Computed values

Mg$_{2}$YAg (F$\bar{4}$3m)
functional: r²SCAN
volume per atom: 22.2 A^3/atom

MoN (P6$_{3}$/mmc), iron dopant on a molybdenum site (Fe$_{Mo}$) (site 2 of 2), 1/16 substitution
functional: LDA
electronic DOS in a window of about ±0.4 eV centered on the Fermi energy: 0.531 states/eV per atom
net spin magnetic moment per cell: 0.002 μB
largest single-site spin moment (m$_{max}$): 0.001 μB

Zr$_{3}$Co$_{2}$In$_{3}$ (P31m)
functional: r²SCAN
a-axis length: 7.258 Å
lattice constant c: 3.297 Å

CuGeP$_{2}$, (110)-cut slab, thickness ≈ 8 Å, indices referred to the ordered cell, As substituted for the outermost P
functional: HISS
remark: doubtful
theoretical E$_{g}$: 0.23 eV

Ti$_{2}$IrAl$_{3}$ (P6$_{3}$/mmc), ruthenium dopant on an iridium site (Ru$_{Ir}$), 1/6 substitution
functional: PBEsol+DMFT
largest long-lived d-shell local moment in the paramagnetic state: 0.427 μB
max. d-shell μ$_{inst}$: 1.666 μB

Zr$_{2}$Ga(11$\bar{2}$0) (P6$_{3}$/mmc), slab thickness = 9.6 Å
functional: r²SCAN+rVV10
surface energy γ: 1.91 J/m^2

Rh2PtNi (P4/mmm), Fe substituting for Ni, 1 in 8
functional: r²SCAN
electronic DOS in a window of about ±0.4 eV centered on the Fermi energy: 1.106 states/eV per atom
spin polarization near the Fermi level: -30.88 %
net spin magnetic moment per cell: 19.66 μB
largest single-site spin moment (m$_{max}$): 3.394 μB

ScAg$_{8}$(110) (I4/mmm), slab thickness = 12.2 Å
functional: GGA-PBEsol
surface energy γ: 1.04 J/m^2

Zr$_{2}$Co$_{2}$Sn(110) (Cmmm), slab thickness = 11.2 Å
functional: HSE
work function: 3.60 eV

Pd$_{7}$CuAs$_{2}$(100) (I4/mmm), slab thickness = 5.9 Å
functional: PET-OMAD-S (machine-learned potential)
surface energy γ: 1.31 J/m^2

Sr2YSbO6 (P21/c), (010) surface, 5.9 Å film
functional: r²SCAN+SOC
theoretical direct band gap: 2.993 eV

SrNi$_{2}$Ga$_{2}$ (Fddd)
functional: HSE
remark: doubtful: it includes the strain energy of another functional's geometry
ΔH$_{f}$: -0.40 eV/atom

Ca$_{2}$Al$_{3}$(100) (Fdd2), slab thickness = 7.6 Å
functional: GGA-PBEsol
work function: 3.10 eV

TaCoNiSi3 (R3m), (11-20) surface, 9.6 Å film
functional: SOGGA
work function: 4.54 eV

Ca$_{4}$MgTe$_{5}$ (Immm)
functional: GGA-PBEsol
remark: doubtful
average electron effective mass: 0.35 m₀

Pt3Cu4 (R3m)
functional: vdW-DF
remark: doubtful: it includes the strain energy of another functional's geometry
ΔH$_{f}$: -0.04 eV/atom

MnPdTe$_{2}$ (R3m), bismuth dopant on a tellurium site (Bi$_{Te}$) (next to 3 Mn and 1 Pd), 1/14 substitution
functional: r²SCAN
remark: doubtful: it includes the strain energy of another functional's geometry
ΔE$_{sub}$: 1.11 eV

Ca5Au4Ge (P4/mmm), (101) surface, 10.4 Å film
functional: HSE
remark: doubtful: it includes the strain energy of another functional's geometry
surface energy γ: 0.85 J/m^2

Sc5Co2As (Fmmm), Pb substituting for As, 1 in 4
functional: r²SCAN
a-axis length: 9.460 Å
cell parameter along the b axis: 9.440 Å
lattice constant c: 13.66 Å
avg. dopant–NN distance (8 neighbors): 3.040 Å
relative change in volume per atom: 2.916 %

Ba5Bi2O2 (P4/mmm)
functional: HSE
theoretical largest gap near E$_{F}$: 0.729 eV
theoretical energy separation between the highest filled and lowest empty states: 0.729 eV

FePd$_{3}$ (I4/mmm)
functional: GGA-PBEsol
electronic DOS in a window of about ±0.4 eV centered on the Fermi energy: 0.897 states/eV per atom
spin polarization near the Fermi level: -36.36 %
largest single-site spin moment (m$_{max}$): 3.294 μB
experiment: FePd3 (Cu3Au type, Pm-3m): ordered moment 2.7 μB (for Fe)

Ag$_{2}$GeSSe$_{2}$(100) (Cmc2$_{1}$), slab thickness = 6.1 Å
functional: HSE
surface energy γ: 0.11 J/m^2

SrRh2Al2 (P4/nmm), (100) surface, 8.6 Å film
functional: r²SCAN
surface energy γ: 1.35 J/m^2

RhNiCu$_{6}$ (P4/mmm), neutral copper-site vacancy (V$_{Cu}$) (next to 8 Cu and 4 Ni), simulation box of 32 atoms
functional: GAM
electronic DOS in a window of about ±0.4 eV centered on the Fermi energy: 0.797 states/eV per atom